CaCrTeO6 (P-31c), (10-13) surface
functional: DFT-r2SCAN
remark: may be polar
E_surf: 0.92 J/m^2

Zr4W3Mo3Si2 (11-21) (P-6m2)
functional: DFT-r2SCAN
E_surf: 2.57 J/m^2

DyPaO4 (111) (P42/mmc)
functional: DFT-r2SCAN
E_surf: 1.19 J/m^2

Ba3SnO5 (100) (P4/mmm)
functional: DFT-r2SCAN
E_surf: 0.89 J/m^2

Sc6In2N5 (0001) (P63/mmc)
functional: DFT-r2SCAN
E_surf: 0.69 J/m^2

antiperovskite La3InN (Pm-3m), (100) surface
functional: DFT-r2SCAN
E_surf: 0.88 J/m^2

Na4Hf3Ti9N16 (10-3) (Pm)
functional: DFT-r2SCAN
E_surf: 1.21 J/m^2

orthorhombic I TiO2 (010)
functional: DFT-r2SCAN
E_surf: 0.81 J/m^2
measured: TiO2 (brookite, Pbca): mean surface energy = 1 J/m² (calorimetry)

RbBe2(BO3)F2 (10-17) (R32)
functional: DFT-r2SCAN
E_surf: 0.55 J/m^2

Mg12Zn3GeSe16 (321) (I-43m)
functional: DFT-r2SCAN
remark: perhaps lowered by a distortion
E_surf: 0.59 J/m^2

SrNd2Ga2O7 (10-1) (P21/c)
functional: DFT-r2SCAN
E_surf: 1.02 J/m^2

Ti5CN4 (310) (I4/m)
functional: DFT-r2SCAN
E_surf: 1.57 J/m^2